Calculated properties

According to r²SCAN+SOC, LaYAl2 (Fm-3m) has a density of states N(E) averaged over approximately E_F ± 0.4 eV of 0.391 states/eV per atom. At the r2SCAN level, the (001) tetragonal barium platinum boride BaPt4B4 surface (I4/m, No. 87) (film 5.3 angstroms in thickness) shows an average nearest-neighbour interatomic distance of 2.193 Å, a slab thickness between the outermost nuclei of 4.144 Å and a shortest interatomic distance of 2.039 Å. According to WC, the (110) surface of Ta2WMn (P4/mmm) (8.8 Å film) (remark: doubtful: it includes the strain energy of another functional's geometry) has a specific surface energy of 3.14 J/m². According to HSE06, the Cu_Ca defect in alpha-calcium fluoride (substitution level 1/16) has a M_tot per cell of 1 Bohr magnetons and a largest local spin magnetic moment μ_spin of 0.856 Bohr magnetons. At the rMS-RPBEl level, trigonal Pt-Ag compound Pt2Ag (P-3m1, No. 164) shows a theoretical bandgap of 0.00 eV. At the LDA level, the In_Sb defect in monoclinic As2BaSb (C2/m, No. 12) (substitution level 1/8) shows a density of states N(E) averaged over approximately E_F ± 0.4 eV of 0.206 states/eV per atom. At the HSE12s level, the (110) cubic Ti-Ir-Pd-Cu compound TiIrPdCu surface (F-43m, No. 216) (film 6.4 angstroms in thickness) (remark: doubtful: it includes the strain energy of another functional's geometry) shows a specific surface energy of 2.02 J/m². According to PBEsol, the (11-20) hexagonal magnesium indium nitride Mg2InN surface (P6_3/mmc, No. 194) (film 6.4 angstroms in thickness) (remark: doubtful: the cells may differ in a second way, such as a distortion that only some of them made, so their differences needn't come from the stated change) has an E_vac − E_F of 3.65 eV.